DFT results

At the PBEsol, harmonic level, Zr2AuH2 [I4/mmm] (element: Au) shows a lowest zone-centre optic phonon wavenumber calculated with PBEsol (negative when imaginary) of 110 cm⁻¹, a highest Γ-point phonon frequency without LO-TO splitting (PBEsol) of 1159 cm⁻¹, a lowest phonon frequency at cell-doubling q-points (PBEsol, negative if imaginary) of 24 cm⁻¹, a GGA-PBEsol frequency of the leading phonon instability (negative, 0 if absent) of 0 cm⁻¹, a maximum lattice vibrational frequency at the PBEsol level of 1172 cm⁻¹ and a centroid of the PBEsol phonon density of states of 518 cm⁻¹.